First-principles data

- InGaZnO₄ in the R3m structure with 11.1% V occupancy of the In positions (dopant density 1.4×10²¹ cm⁻³), crystal with separate Ga and Zn layers, neutral dopants in a periodic supercell, undoped r2SCAN lattice parameters, C_s site symmetry, without SOC: HSE06 on r²SCAN geometries (remark: not checked against measurements; another form is close in energy, and other methods may prefer it; the relaxation didn't fully converge) electron–dopant coupling strength (RMS matrix element × cell volume, Δk = 0.73 Å⁻¹, 1.51 eV from the CB edge) 57 eV Å³
- I-substituted β-Ga₂O₃ (C2/m, I on O sites, I/(I+O) = 5.56 at.%, 3.2×10²¹ cm⁻³), q = 0 dopants in a periodic supercell, 3 Ga first neighbours incl. 1 tetrahedral Ga, undoped-host r2SCAN lattice parameters, scalar-relativistic: HSE06 on r²SCAN geometries (remark: not checked against measurements) electron–dopant coupling strength (RMS matrix element × cell volume, Δk = 0.87 Å⁻¹, 1.74 eV from the CB edge) 86 eV Å³
- P-doped InAs (F-43m, 5.6×10²⁰ cm⁻³, 3.12% of As sites substituted), without spin-orbit coupling, r2SCAN+rVV10 cell size and shape kept as before doping, periodically spaced neutral dopants: LAK on r²SCAN geometries (remark: not checked against measurements) electron–dopant coupling strength (RMS matrix element × cell volume, Δk = 0.90 Å⁻¹, 1.27 eV from the CB edge) 18 eV Å³
- P63mc phase of ZnO incorporating 1.2×10²¹ Bi atoms per cm³ in place of 2.78% of its Zn atoms, neutral dopants in a periodic supercell, undoped r2SCAN lattice parameters, without SOC: HSE06 on r²SCAN geometries (remark: not checked against measurements) electron–dopant coupling strength (RMS matrix element × cell volume, Δk = 0.60 Å⁻¹, 1.05 eV from the CB edge) 170 eV Å³
- zinc-blende SiC (3C, F-43m) with 6.25% V substitution on the Si sublattice (3.0×10²¹ dopants/cm³), without spin-orbit coupling, r2SCAN cell size and shape kept as before doping, periodically spaced neutral dopants, local point group -42m: DFT (r2SCAN) (remark: not checked against measurements; another form is close in energy, and other methods may prefer it) electron–dopant coupling strength (RMS matrix element × cell volume, Δk = 1.44 Å⁻¹, 0.00 eV from the CB edge) 4 eV Å³
- In2O3 (Ia-3) with B on 3.12% of the In sites (9.5×10²⁰ cm⁻³), periodic array of neutral dopants, site beside 6 O, at the undoped r2SCAN lattice, site symmetry 1, no spin-orbit coupling: LAK on r²SCAN geometries (remark: not checked against measurements; another form is close in energy, and other methods may prefer it) electron–dopant coupling strength (RMS matrix element × cell volume, Δk = 0.62 Å⁻¹, 1.21 eV from the CB edge) 74 eV Å³